DFT results

According to PET-OMAD-S (machine-learned potential), MoHfTaC3 (Imm2) has a G$_{Hill}$ of 131.5 GPa, a VRH Young's modulus of 341.9 GPa, a Poisson's ratio ν$_H$ in the Hill approximation of 0.300, an isotropic aggregate V$_P$ of 6.117 km s⁻¹, an aggregate shear-wave velocity V$_S$ of 3.269 km s⁻¹ and a θ$_D$ from the mean sound velocity of 488.0 K. According to MACE-MPA-0 (machine-learned potential), ZnCa$_2$O$_3$ (P-3m1) has a G$_{Hill}$ of 39.81 GPa, a VRH Young's modulus of 107.8 GPa, an elastic modulus C$_{11}$ of 190.2 GPa, an elastic modulus C$_{12}$ of 102.9 GPa, an elastic modulus C$_{13}$ of 71.06 GPa and an elastic modulus C$_{33}$ of 242.2 GPa.